First-principles data

formula  symmetry  system  method  remark  result
alpha-quartz SiO2  P3221  Ge on Si's site next to interstitial O, charge -1, spin 1/2, about C1 symmetry, nucleus: O with 1 Si at 1.79 Å, 1 Ge at 1.81 Å and 1 O at 2.04 Å, part of the defect, 2.04 Å from the atom with the most spin  DD-PBE0 on HSE06 geometries  -  Fermi contact hyperfine coupling a_iso of ¹⁷O -12.1 MHz; A_dip(¹⁷O) (A∥ = A_iso + 2A_dip) -83.0 MHz; ¹⁷O NQCC 7.45 MHz; net unpaired spin inside the atomic Voronoi polyhedron 0.476 electrons
amorphous Si3N4 with 4.3 NH2 and 4.3 NH per nm²  -  reaction N-H* + MoCl5 → N-MoCl4* + HCl at a full inhibitor layer of 1,2,4-triazole (bound by triazole + NH2* → C2H2N3* + NH3; 3.4 per nm²), 1.16 nm² cell  HSE06-D3(BJ)//r²SCAN+rVV10  not checked against measurements; its edge-sharing tetrahedra may be unusually reactive; one patch of a glass that a learned potential made; the slab has a lower form  ΔE‡ relative to the separated reactants 1.36 eV; Ea from the adsorbed state 2.91 eV; ΔETS, inhibited minus uninhibited surface, each at its best site 2.62 eV; reaction energy to the adsorbed products, relative to the separated reactants 0.26 eV; overall reaction energy, separated reactants to separated products -0.11 eV
hydroxylated monoclinic ZrO2(-111), with 4.5 bridging OH per nm²  -  bis(ethylbenzene)molybdenum adsorbed, 1.33 nm² cell  optB88-vdW//r²SCAN+rVV10  not checked against measurements  molecular E_ads, negative for exothermic adsorption -1.26 eV
near-interface N–H complex (N on the Si site) in SiO2/Si(001)  -  2.8 Å into the Si from interface 1  HISS  one site in one model; includes a wider rearrangement of the stack; not checked against measurements  ΔE_rxn for passivation (ref. molecular H2, EF at Si midgap, neg. = exothermic) -1.04 eV
monoclinic gallium oxide  -  N-vacancy pair (NO–VGa), charge +3, at a 4-fold site of Ga and a 3-fold site of O, C1 but nearly Cs symmetry, local vibrational mode: the 2nd highest of 3  r2SCAN  its lab check passed, but had no case like this; the defect's name may not fit its relaxed structure  ω_harm 1011 cm-1; ν̃_harm (¹⁴N → ¹⁵N at the defect's N) 987 cm-1
amorphous Ga-Zn oxide (Ga:Zn = 1:2)  -  O atom (bonded to 4 Zn at 1.91 to 2.15 Å), defect-free, quenched sample 2  HSE06 on r²SCAN geometries  such values missed their lab check; a learned potential made the glass  ¹⁷O quadrupolar coupling constant C_Q 3.94 MHz
CoCl2 surface with (10-14) orientation  -  reaction Co* + Cl* + Hhfac(g) → Co(hfac)* + HCl(g) at a top Co atom (originally bonded to 5 Cl), 1.49 nm² cell  ωB97M-V//r²SCAN+rVV10  not checked against measurements  ΔE of ligand uptake 0.32 eV
bixbyite In2O3  Ia-3  Pt on In's site, on the 8a site with 6 O neighbours at a mean 2.18 Å  HSE06  this charge state isn't settled  nearest-neighbour distance dNN of Pt (neighbour: O), charge +2 1.95 Å; magnitude of the Pt displacement from its lattice site for defect charge +2 0.00 Å; nearest-neighbour distance dNN of Pt (neighbour: O), charge +1 2.03 Å; magnitude of the Pt displacement from its lattice site for defect charge +1 0.01 Å
a regular O atom near the interface of amorphous Al2O3 on amorphous InGaZnO4  -  1.5 Å into the amorphous InGaZnO4 from interface 1, total charge +1, reaction: O-H → H on another O, sought towards the channel's middle  r2SCAN  one path at one site in one model; not checked against measurements  forward activation energy 0.73 eV; barrier height for the reverse reaction 0.32 eV; energy of reaction (final minus initial state) 0.41 eV
rutile-type TiO2 with 1 Zr substituted for Ti per 8 formula units  -  (001) film at +2% biaxial strain, space group C2, the ideal rutile cell's axes a ≤ b  r²SCAN+rVV10  not checked against measurements  unit-cell dimension a 4.718 Å; unit cell parameter b 4.718 Å; cell length c 2.961 Å; formula-unit volume 32.96 Å^3; maximum absolute deviation of the lattice angles α, β, γ from 90° 0.7 °
In-Ga-Zn oxide (amorphous, 1:2:1 metal atomic ratio)  -  O atom (bonded to 3 In and 1 Ga; 3.91 Å from the defect) at interstitial H (charge -1; as a hydroxyl; nearest metals Ga at 2.4 Å, In at 2.5 Å, Ga at 3.0 Å, In at 3.3 Å and Ga at 3.3 Å)  r2SCAN  not checked against measurements; a learned potential made the glass; metals trap two of the electrons, and in HSE06 such forms are almost never as stable as charge +1; includes a lasting rearrangement of the glass; without the cell's charged background, about 0.2 eV higher per unit of positive charge; with the core hole its sign may differ  initial-state O 1s core-level shift (CLS) from the mean O binding energy in the defect-free film 0.14 eV; ΔEB(O 1s, initial state) with respect to the same site in the defect-free cell -0.01 eV
Pd2Al3  P-3m1  Al on Pd's site paired with one Pd vacancy  PBEsol  the same calculation in r2SCAN missed its lab check on diffusion in compounds  E_f,eff (300 °C, stoichiometric composition) 1.28 eV
cyclo[C(CHC)CHCHCHCHCH]_ads → cyclo[C(CHC)CHCCHCHCH]_ads + H_ads at the ruthenium (0001) surface  -  -  harmonic transition-state theory on optB88-vdW//rev-vdW-DF2  the same calculation in rev-vdW-DF2 missed its lab check on barriers  log10(kf/s⁻¹) at 200 °C 4.8; log10(kf/s⁻¹) at 300 °C 6.2; log10(kf/s⁻¹) at 400 °C 7.3; log10 of the reverse reaction rate per site in s⁻¹ at unit coverages and 300 °C 8.4
gaseous Co(SiCl3)(CO)3  -  name: tricarbonyl(trichlorosilyl)cobalt  r²SCAN-D4//ωB97X-D3(BJ)  not checked against measurements  electron affinity (vertical) 1.31 eV
Cl-terminated Si(001)-(2×1)  -  reaction SiH4(g) + Cl* → SiH3* + HCl(g) (exchange with a surface group; the two bonds swap partners) at a surface Si atom, 2.36 nm² cell  ωB97M-V//r²SCAN+rVV10 with a CCSD(T) cluster correction  not checked against measurements; includes a rearrangement after desorption; other bonds change too  overall reaction barrier, maximum energy rise from any state to a subsequent state, including product desorption 2.06 eV
the reactant complex of the gas-phase ligand exchange MoO2Cl2 + AlH(CH3)2 → MoH(O)2Cl + Al(CH3)2Cl  -  singlet  ωB97M-V//ωB97X-D3(BJ)  not checked against measurements  enthalpy relative to the separated reactants at 298 K -76.3 kJ mol⁻¹
Mo vacancy on Si-terminated A15 Mo3Si(111)  -  ideal cut, lowest-energy termination  RPBE  the same calculation in r2SCAN missed its lab check on pure metals' adatoms; this ideal face wouldn't be stable in equilibrium  barrier height for migration 2.30 eV; effective diffusion barrier, formation energy plus migration barrier, stoichiometric crystal at 300 °C 2.52 eV
gas-phase dissociative ionization e⁻ + SnMeCl → SnCl⁺ + CH3 + 2 e⁻  -  -  PBE0-D3(BJ)//ωB97X-D3(BJ)  not checked against measurements  thermodynamic threshold energy at 0 K 9.51 eV
clean Ta(110) single-crystal surface  -  ordered monolayer of the phosphonic acid C12H27O3P (R-PO(OH)2 → RPO3H* + ½ H2, R = dodecyl)  BEEF-vdW on rev-vdW-DF2 geometries  not checked against measurements; a small difference, which magnifies errors  differential reaction energy per molecule from 3.72 to 4.35 molecules/nm² (negative = favorable) -4.7 eV; differential reaction energy per molecule from 4.35 to 5.21 molecules/nm² (negative = favorable) -0.8 eV
decomposition of adsorbed MoO(NH3) to adsorbed MoO and NH3 over the Mo/N-terminated (001) surface of β-Mo2N  -  -  r²SCAN+rVV10//rev-vdW-DF2  the same calculation in rev-vdW-DF2 missed its lab check  activation energy (Ea) relative to the adsorbed reactant state 1.19 eV
F on O's site in amorphous Ga-Zn oxide (Ga:Zn = 2:1)  -  at an O site originally bonded to Ga at 1.85 Å, Ga at 1.92 Å, Zn at 2.20 Å, Zn at 2.24 Å, Fermi level at the conduction band minimum, against ½F2 and ½O2  HSE06  a learned potential made the glass; not checked against measurements; one site in one model; may include the glass's own relaxation; includes a lasting rearrangement of the glass  formation energy of the defect in the -1 charge state 1.24 eV
an extra Cs atom in hydrogenated amorphous silicon nitride (SiN:H) with 20% H  -  Fermi level at mid-gap  PBEsol on r²SCAN geometries  not checked against measurements; the glass is a bond-switching model; the guest binds to a flaw of the glass in some cells  most stable charge state 1 e
shorted FeCAP made of (111)-oriented Pca21 Hf0.5Zr0.5O2 and Ru(0001) electrodes  -  6 cation planes thick, ordered alloy, hcp Ru strained to fit the film, abrupt single-domain model, polarization counted from cubic fluorite, with Si in place of all the outermost cations at its top interface, polarized toward the top interface  TASK on r²SCAN+rVV10 geometries  the same calculation in HSE06 missed its lab check; the film became distorted at an interface  electron barrier Φe at the interface with negative bound polarization charge 2.22 eV; electron Schottky barrier height with polarization pointing toward the interface 2.75 eV; depth of the valence-band maximum below the electrode Fermi level (P away from the interface) 2.99 eV; hole Schottky barrier height with polarization pointing toward the interface 2.46 eV
hexagonal germanium dioxide  -  oxygen divacancy (VO–VO), charge +1, spin 1/2, about C1 symmetry, nucleus: O with 2 Ge at 1.73 to 1.77 Å, 3.55 Å from the atom with the most spin  DD-PBE0 on HSE06 geometries  this charge is never the stable one  Fermi contact hyperfine coupling a_iso of ¹⁷O -19.0 MHz; A_dip(¹⁷O) (A∥ = A_iso + 2A_dip) -3.58 MHz; ¹⁷O NQCC -7.92 MHz; net unpaired spin inside the atomic Voronoi polyhedron 0.019 electrons
Cu (fcc) sigma-9 (221)[1-10] symmetric tilt boundary containing Te  -  substituting for Cu 0.5 Å from the boundary plane, one solute atom per 0.77 nm²  r2SCAN  this method missed its lab check  energy change on moving the solute from a substitutional site in bulk Cu to the segregation site -0.57 eV
gaseous HfCl4(AsH3)⁻  -  doublet, anion of: (arsine)tetrachlorohafnium  ωB97X-D3(BJ)  -  maximum Cl–Hf–Cl valence angle 154 °
the gas-phase dissociative ionization e⁻ + GeCl(NMe2)2 → GeCl(NMe2) + NMe2⁺ + 2 e⁻  -  -  PBE0-D3(BJ)//ωB97X-D3(BJ)  not checked against measurements; a ground state's spin is unsure; the ion is taken intact, though it has a lower isomer  thermodynamic threshold energy at 0 K 9.61 eV
amorphous InGaZnO4  -  Zn atom (bonded to 4 O; 2.80 Å from the defect) at an O vacancy holding one H (charge +1; as H on metal; the missing O was bonded to 1 In and 3 Zn; nearest metals Zn at 1.9 Å, Zn at 2.0 Å, In at 2.0 Å, Zn at 2.8 Å and Zn at 3.3 Å)  LAK on r²SCAN geometries  such values missed their lab check; a learned potential made the glass; includes a lasting rearrangement of the glass  ⁶⁷Zn quadrupolar coupling constant C_Q -16.8 MHz
unsupported 6-cation-layer Hf0.5Zr0.5O2 (100) slab cleaved from the monoclinic P21/c phase  -  Hf and Zr in alternate planes, with 2 HCl taken up on each face per 27 Å² cell  r²SCAN+rVV10  not checked against measurements  cation sublattice layer spacing L1–L2 (L1 at the surface, both faces averaged) 2.239 Å; cation sublattice layer spacing L2–L3 (L1 at the surface, both faces averaged) 2.789 Å; cation sublattice layer spacing L3–L4 (L1 at the surface, both faces averaged) 2.250 Å
polar orthorhombic (space group No. 29) Hf0.5Zr0.5O2 with Sc on 6.25% of cation sites, compensating V_O on 1.56% and uncompensated V_O on 3.12% of O sites  -  stress-free, one quasi-random Hf15Zr15Sc2O61 cell, uniform polarization reversal through the tetragonal structure  r²SCAN+rVV10  -  volume per cation at the transition state 33.37 Å^3; calculated E_gap (at the transition state) 1.41 eV
Mo (molybdenum)  Im-3m, No. 229  Al impurity  PBEsol on r²SCAN geometries  the same calculation in r2SCAN missed its lab check on differences between solutes  activation energy for vacancy-mediated diffusion at equilibrium, referenced to the most stable site 4.31 eV
Al on Hf's site in a stack of monoclinic HfO2(010) between W(110) electrodes  -  3.0 Å from the electrode's outer plane at interface 1, at a site bonded to 5 O, 9.4×10¹³ per cm²  LAK  one site in one model; not checked against measurements  ΔHf at the electrode Fermi level vs. fcc Al and hcp Hf 0.50 eV